{"compound": "Pnma TiB(001)/Fm-3m Al(100) junction", "method": "r²SCAN+rVV10", "work of separation (WoS) [J/m²]": 3.34, "shortest interfacial contact distance [Å]": 2.16, "V_CPD [eV]": -0.700}
{"compound": "Pnma NdRhO₃(001)/P2₁/c Ba₂Bi₂O₅(100) junction", "method": "r²SCAN+rVV10", "work of separation (WoS) [J/m²]": 1.37, "shortest interfacial contact distance [Å]": 2.08, "interface dipole potential step ΔV [eV]": 0.269}
{"compound": "P-4m2 Si₃Ge(112) [diamond structure (110)]/R-3m KLaO₂(10-14) junction", "method": "r²SCAN+rVV10", "work of separation (WoS) [J/m²]": 0.905, "shortest interfacial contact distance [Å]": 1.66, "interface dipole potential step ΔV [eV]": 3.04}
{"compound": "AgMg(110)/WC-terminated W₂C(110)", "method": "r²SCAN+rVV10", "interfacial cleavage energy [J/m²]": 2.43, "work of adhesion W_ad (at most 2γ_metal) [J/m²]": 2.18, "contact angle [degrees]": 0, "interface spacing [Å]": 1.84}
{"compound": "Fm-3m HgF₂(111)/R-3c Al₂O₃(0001) junction", "method": "r²SCAN+rVV10", "work of separation (WoS) [J/m²]": 1.62, "shortest interfacial contact distance [Å]": 1.73, "interface dipole potential step ΔV [eV]": 0.517}
{"compound": "P6₃/mmc MoSe₂(0001)/R-3 ZnPdF₆(0001) junction", "method": "r²SCAN+rVV10", "work of separation (WoS) [J/m²]": 0.466, "shortest interfacial contact distance [Å]": 2.89, "interface dipole potential step ΔV [eV]": -2.75}
{"compound": "P2₁/m ZrSe₃(001)/Ia-3 Gd₂O₃(110) junction", "method": "r²SCAN+rVV10", "work of separation (WoS) [J/m²]": 0.474, "shortest interfacial contact distance [Å]": 3.06, "interface dipole potential step ΔV [eV]": 0.364}
{"compound": "F-43m ZnSe(111)A/R-3m Sr₂NBr(0001) junction, coincidence cell 2", "method": "r²SCAN+rVV10", "work of separation (WoS) [J/m²]": 0.829, "shortest interfacial contact distance [Å]": 2.42, "interface dipole potential step ΔV [eV]": -0.955}
{"compound": "Fm-3m PbTe(100)/P6₃/mmc MoTe₂(0001) junction, coincidence cell 2", "method": "r²SCAN+rVV10", "work of separation (WoS) [J/m²]": 0.342, "shortest interfacial contact distance [Å]": 3.71, "interface dipole potential step ΔV [eV]": 0.0160}
{"compound": "Pnma Co₂Si(001)/Fm-3m Rh(111) junction", "method": "r²SCAN+rVV10", "work of separation (WoS) [J/m²]": 4.64, "shortest interfacial contact distance [Å]": 2.35, "V_CPD [eV]": -0.496}
{"compound": "P4/nmm LaOF(001)/Fm-3m BaSe(100) junction", "method": "r²SCAN+rVV10", "work of separation (WoS) [J/m²]": 0.697, "shortest interfacial contact distance [Å]": 2.52, "interface dipole potential step ΔV [eV]": 0.577}
{"compound": "4H SiC(0001)A/F-43m BP(111)B junction", "method": "r²SCAN+rVV10", "work of separation (WoS) [J/m²]": 5.59, "shortest interfacial contact distance [Å]": 1.74, "interface dipole potential step ΔV [eV]": -0.679}